Calculated properties

Cu2Yb (space group Fd-3m, no. 227); r2SCAN meta-GGA; density 10.46 g/cm³; mean distance to the nearest neighbour 2.711 Å; lattice constant a 7.250 Å; mean distance from the Cu site to its 6 nearest neighbours 2.563 Å
Sn2Ge13Si (space group P3m1); AM05; calculated band gap 0.00 eV
MnTe (manganese(II) telluride) (space group P4/nmm, no. 129), on the lattice of CoTe; r2SCAN+rVV10; net magnetic moment 1.52 μB/atom
TiV4C5 (space group R-3m, no. 166), at 1.5 GPa; HSE06 hybrid DFT; volume 8.9 Å³/atom
Na4LiI5 (space group R-3m), +1% biaxial strain in the (11-20) plane; HSE06 hybrid DFT; volume 33.1 Å³/atom
NiK4O4 (space group C2/m, no. 12), spins ferromagnetic; r2SCAN meta-GGA; net magnetic moment 0.22 μB/atom
SnCdPb2Te4 (space group R3m, no. 160); PET-MAD-S 1.6 (machine-learned potential); formation energy -0.43 eV/atom
Ge2SeTe (space group Pmn21, no. 31); DFT-LDA; formation energy -0.12 eV/atom
Co3Mn (space group P63/mmc, no. 194), +1% biaxial strain in the (0001) plane; DFT (PBEsol); lattice constant a 4.913 Å; lattice constant c 3.874 Å; density 9.506 g/cm³; mean distance to the nearest neighbour 2.396 Å; shortest distance from Mn to its first shell of neighbours 2.396 Å; longest distance from Mn to its first shell of neighbours 2.456 Å
Ca2N2Br (space group C2/c), -0.5% biaxial strain in the (010) plane; r2SCAN meta-GGA; energy relative to the unstrained cell 0.366 meV/atom; mean in-plane stress, positive in tension -0.531 GPa
Ge3Si (space group Pmma, no. 51); HSE06 hybrid DFT; calculated smallest direct gap 1.202 eV
AuHfF6 (space group R-3, no. 148); r2SCAN meta-GGA (remark: doubtful: a missing or small moment may come from starting with too little spin, or none); density of states within about 0.2 eV of the Fermi level 0.995 states/eV per atom